According to rev-vdW-DF2, the band of the torsion of OH bonded to Si (mixed with the bend of SiH bonded to two N and O; the lower in wavenumber of 2 such; one mode per cell) at the reacting site after the step Hf-O-H* + SiH(NMe2)3 → Hf-O-SiH(NMe2)2* + HNMe2 (earlier: HfCl4 binds at O-H and loses Cl as HCl, then H2O replaces the grafted group's Cl with OH, releasing HCl (three times)) on OH-terminated α-cristobalite SiO2(101) with 4.9 single Si-OH groups per nm² (1.6 nm² surface cell) (remark: such values missed their lab check in r2SCAN+rVV10; the product may have lower forms) has a harmonic frequency ω of 820 cm⁻¹.
At the rev-vdW-DF2 level, the band of the Ge-H stretch of GeH2 bonded to C and Si (the higher in wavenumber of 2 such; one mode per cell) at the reacting site after the step GeH3CH3(g) → GeH2CH3* + H* (at the two atoms of one dimer (bare Si and bare Si)) on pristine Si(001)(2×1) (2.4 nm² surface cell) (remark: the product may have lower forms) shows a harmonic frequency ω of 2043 cm⁻¹.
According to PBEsol at r²SCAN's lattice, Al on Hf's site next to S on O's site in monoclinic HfO2 in P21/c (charge +3, at a 3-fold site of O, C1 symmetry, local vibrational mode: the highest of 2, mainly a stretch of O-S) (remark: its lab check passed, but had no case like this) has a harmonic frequency ω of 914 cm⁻¹.
At the PBEsol level, the band of the umbrella of CH3 bonded to Si (3 modes per cell) at the reacting site before the step O-SiMe3* + TiCl4 → O-TiCl3* + SiMe3Cl (earlier: SiMe3(NMe2) binds at O-H and loses NMe2 as HNMe2) on hydroxylated α-Al2O3(0001) (15.3 bridging OH/nm²) (1.4 nm² surface cell) (remark: such values missed their lab check in r2SCAN+rVV10) shows a mean harmonic wavenumber weighted by IR intensity of 1187 cm⁻¹.
At the r²SCAN+rVV10 level, the band of the rock of NH2 bonded to Hf (one mode per cell) at the reacting site after the step N-Hf(NH2)(NEtMe)2* + NH3 → N-Hf(NH2)2(NEtMe)* + HNEtMe (earlier: Hf(NEtMe)4 binds at N-H and loses NEtMe as HNEtMe, then NH3 replaces the grafted group's NEtMe with NH2, releasing HNEtMe) on (0001)-oriented β-Si3N4 with 6.0 NH2 and 6.0 NH surface species per nm² (1.5 nm² surface cell) (remark: such values missed their lab check in r2SCAN+rVV10; the product may have lower forms; less sure, as it couples to atoms that were held) shows a harmonic frequency ω of 504 cm⁻¹ and a harmonic frequency of the deuterated isotopologue (D replacing H) of 392 cm⁻¹.